Calculated properties

We ran PBEsol on Pt5PdCu6 in P2/m and found that its wavenumber of the lowest-lying optical phonon at the Brillouin zone centre (negative if imaginary) is 48.52 cm^-1.

We ran PBEsol on Ag8 In3 in C2/m and found that its wavenumber of the lowest-lying optical phonon at the Brillouin zone centre (negative if imaginary) is 45.90 cm^-1.

We ran PET-MAD-S 1.6 (machine-learned potential) on Ir1 Pt1 Sn4 in P4/mmm and found that its wavenumber of the lowest-lying optical phonon at the Brillouin zone centre (negative if imaginary) is 80.20 cm^-1.

When Fe2 Pt5 Rh2 in Fmmm is calculated with PET-OMat-S (machine-learned potential), the wavenumber of the lowest-lying optical phonon at the Brillouin zone centre (negative if imaginary) is 89.27 cm^-1.

When Fe4 Rh5 Zn1 in P4/mmm is calculated with PBEsol, the wavenumber of the lowest-lying optical phonon at the Brillouin zone centre (negative if imaginary) is 76.41 cm^-1.

When Pb3 S2 Se1 in Immm is calculated with PBEsol, the wavenumber of the lowest-lying optical phonon at the Brillouin zone centre (negative if imaginary) is 35.57 cm^-1.

We ran MACE-MPA-0 (machine-learned potential) on Co3 Pd2 Pt1 in C2/m and found that its wavenumber of the lowest-lying optical phonon at the Brillouin zone centre (negative if imaginary) is 74.75 cm^-1.

We ran PBEsol on VMo2 in Cmcm and found that its wavenumber of the lowest-lying optical phonon at the Brillouin zone centre (negative if imaginary) is 153.1 cm^-1.

We ran PBEsol on CuSn2As3 in Cc and found that its wavenumber of the lowest-lying optical phonon at the Brillouin zone centre (negative if imaginary) is 42.77 cm^-1.

We ran MACE-MPA-0 (machine-learned potential) on Cu2 Ge1 Te4 Tl2 in Fmm2 and found that its wavenumber of the lowest-lying optical phonon at the Brillouin zone centre (negative if imaginary) is 15.27 cm^-1.

When Pt5 Rh2 in C2/m is calculated with PET-OMat-S (machine-learned potential), the wavenumber of the lowest-lying optical phonon at the Brillouin zone centre (negative if imaginary) is 86.40 cm^-1.

We ran PBEsol on Al3 Ni7 in C2/m and found that its wavenumber of the lowest-lying optical phonon at the Brillouin zone centre (negative if imaginary) is 109.3 cm^-1.

When Ga2 Pt2 Sc1 Sr1 in P-3m1 is calculated with PET-OMat-S (machine-learned potential), the wavenumber of the lowest-lying optical phonon at the Brillouin zone centre (negative if imaginary) is 59.01 cm^-1.

When Ta2NbWC4 in P4mm is calculated with PBEsol, the wavenumber of the lowest-lying optical phonon at the Brillouin zone centre (negative if imaginary) is 104.4 cm^-1.

We ran PET-OMat-S (machine-learned potential) on Ag4 La5 in C2/m and found that its wavenumber of the lowest-lying optical phonon at the Brillouin zone centre (negative if imaginary) is 34.15 cm^-1.

When Mo1 Ta5 W4 in P4/mmm is calculated with PET-OMAD-S (machine-learned potential), the wavenumber of the lowest-lying optical phonon at the Brillouin zone centre (negative if imaginary) is 37.66 cm^-1.

When BaNbRhAs2 in I-4m2 is calculated with PBEsol, the wavenumber of the lowest-lying optical phonon at the Brillouin zone centre (negative if imaginary) is 66.31 cm^-1.

We ran PBEsol on As4 Ga5 Sb1 in I-4 and found that its wavenumber of the lowest-lying optical phonon at the Brillouin zone centre (negative if imaginary) is 77.99 cm^-1.

When O4 Pt1 Ti1 in I4_1md is calculated with PBEsol, the wavenumber of the lowest-lying optical phonon at the Brillouin zone centre (negative if imaginary) is 101.4 cm^-1.

We ran PBEsol on Hf4GaSnN2 in P-6m2 and found that its wavenumber of the lowest-lying optical phonon at the Brillouin zone centre (negative if imaginary) is 55.37 cm^-1.

When Br3 Rb2 Tl1 in Immm is calculated with PBEsol, the wavenumber of the lowest-lying optical phonon at the Brillouin zone centre (negative if imaginary) is 28.17 cm^-1, the mean clamped-ion dielectric constant is 3.280 and the direction-averaged n(0) is 1.811.

We ran PET-OMAD-S (machine-learned potential) on LaRuIrP2 in P4/nmm and found that its wavenumber of the lowest-lying optical phonon at the Brillouin zone centre (negative if imaginary) is 77.61 cm^-1.

We ran MACE-MPA-0 (machine-learned potential) on Cr1 Mo1 V2 in Fm-3m and found that its wavenumber of the lowest-lying optical phonon at the Brillouin zone centre (negative if imaginary) is 244.6 cm^-1.

When Fe2 La3 N3 P2 in I4/mmm is calculated with PBEsol, the wavenumber of the lowest-lying optical phonon at the Brillouin zone centre (negative if imaginary) is 89.77 cm^-1.

We ran PET-MAD-S 1.6 (machine-learned potential) on Sr2N2F in C2/c and found that its wavenumber of the lowest-lying optical phonon at the Brillouin zone centre (negative if imaginary) is 104.5 cm^-1.

We ran PET-OMat-S (machine-learned potential) on Bi1 Sb1 Sc2 in Pbcm and found that its wavenumber of the lowest-lying optical phonon at the Brillouin zone centre (negative if imaginary) is 46.58 cm^-1.

When Ba1 K1 Sb1 in F-43m is calculated with PET-MAD-S 1.6 (machine-learned potential), the wavenumber of the lowest-lying optical phonon at the Brillouin zone centre (negative if imaginary) is 94.18 cm^-1.

When Cr1 Ta5 in Cmmm is calculated with SevenNet-l3i5 (machine-learned potential), the wavenumber of the lowest-lying optical phonon at the Brillouin zone centre (negative if imaginary) is 68.52 cm^-1.

When C2 Mo3 N2 Zr1 in C2/m is calculated with PET-OMat-S (machine-learned potential), the wavenumber of the lowest-lying optical phonon at the Brillouin zone centre (negative if imaginary) is 131.2 cm^-1.

We ran PBEsol on Co1 Mg2 Sn1 in P6_3/mmc and found that its wavenumber of the lowest-lying optical phonon at the Brillouin zone centre (negative if imaginary) is 82.37 cm^-1.

When Pt1 Si1 Zr1 in P6_3mc is calculated with PBEsol, the wavenumber of the lowest-lying optical phonon at the Brillouin zone centre (negative if imaginary) is 97.09 cm^-1.

When Au1 Ni2 Zn1 in Pmmn is calculated with PBEsol, the wavenumber of the lowest-lying optical phonon at the Brillouin zone centre (negative if imaginary) is 73.92 cm^-1.